First-principles data

With r2SCAN+rVV10, we obtain for the reaction O(surface) + 1/2 S2(g) → S(surface) + 1/2 O2(g) on initially bare α-Al2O3(0001), after replacing 5.1 O per nm² by S (1.37 nm² cell) (remark: not checked against measurements; a rebuilt layer, which a real surface needn't reach) a mean reaction energy (from zero up to this coverage) of 2.34 eV.
Calculations on Zn at the Al position complexed with O at the N position (Zn_{Al}–O_{N}) in w-aluminum nitride (charge +1, spin 1/2, about Cs symmetry, nucleus: N with 4 Al at 1.89 Å, 2.95 Å from the atom with the most spin, mean of 2 alike) with r2SCAN on HSE06 geometries yield a quadrupole coupling eQVzz/h of ¹⁴N of 0.32 MHz and a net spin on the atom (in its Voronoi cell) of 0.046 electrons.